Simulation summary

DFT-r2SCAN predicts that the random-alloy phase of Ta$_{2}$Ni$_{0.75}$Si$_{0.25}$ in I4/mcm, tetragonal has an E$_{form}$ of -0.4 eV/atom. r2SCAN+U predicts that the random-alloy phase of Zn$_{0.625}$Mg$_{0.375}$V$_{2}$O$_{4}$ in I4$_{1}$/a, tetragonal has an E$_{form}$ of -2.5 eV/atom. DFT-r2SCAN predicts that hexagonal Bi$_{3}$Ca$_{5}$O$_{12}$ in P-62m, hexagonal has an E$_{form}$ of -2.2 eV/atom. DFT-r2SCAN predicts that cubic Pd$_{6}$La$_{6}$P$_{17}$ in I-43m, cubic has an E$_{form}$ of -1.0 eV/atom.